Calculated properties

r2SCAN meta-GGA run on CaAgAu₂ in P4/mmm finished: colour CIELAB (L*) = 85, colour CIELAB (a*) = -3, colour CIELAB (b*) = 14, colour CIELAB (C*) = 15
r2SCAN meta-GGA run on Ca₂Ir₃As₄ in Fmmm finished: colour CIELAB (L*) = 74, colour CIELAB (a*) = 0.00, colour CIELAB (b*) = -2, colour CIELAB (C*) = 2
r2SCAN meta-GGA run on Sc6CoAs2 in P-62m finished: colour CIELAB (L*) = 73, colour CIELAB (a*) = 0.00, colour CIELAB (b*) = 7, colour CIELAB (C*) = 7
r2SCAN meta-GGA run on La₅InAl₅ in P6̄m2 finished: colour CIELAB (L*) = 81, colour CIELAB (a*) = 0.00, colour CIELAB (b*) = 0.00, colour CIELAB (C*) = 0.00
r2SCAN meta-GGA run on Y2Ni5Cu5 in Pmmm finished: colour CIELAB (L*) = 82, colour CIELAB (a*) = 3, colour CIELAB (b*) = 3, colour CIELAB (C*) = 4
r2SCAN meta-GGA run on CaLa₂MgNi in P4/mmm finished: colour CIELAB (L*) = 81, colour CIELAB (a*) = -4, colour CIELAB (b*) = 9, colour CIELAB (C*) = 10
r2SCAN meta-GGA run on Mg5PtAu6 in Immm finished: colour CIELAB (L*) = 88, colour CIELAB (a*) = 0.00, colour CIELAB (b*) = 0.00, colour CIELAB (C*) = 1
r2SCAN meta-GGA run on MnAu₆Ge in I4/mmm finished: colour CIELAB (L*) = 79, colour CIELAB (a*) = 6, colour CIELAB (b*) = 2, colour CIELAB (C*) = 6
r2SCAN meta-GGA run on YSi₂ (yttrium disilicide) in P6/mmm finished: colour CIELAB (L*) = 87, colour CIELAB (a*) = 0.00, colour CIELAB (b*) = 4, colour CIELAB (C*) = 4
r2SCAN meta-GGA run on Zr₃Cu in Imm2 finished: colour CIELAB (L*) = 80, colour CIELAB (a*) = 2, colour CIELAB (b*) = -1, colour CIELAB (C*) = 3
r2SCAN meta-GGA run on Ni₃Zn in Pm3̄m finished: colour CIELAB (L*) = 85, colour CIELAB (a*) = -2, colour CIELAB (b*) = 5, colour CIELAB (C*) = 5
r2SCAN meta-GGA run on Mg₆GaSi in Amm2 finished: colour CIELAB (L*) = 88, colour CIELAB (a*) = -1, colour CIELAB (b*) = -4, colour CIELAB (C*) = 4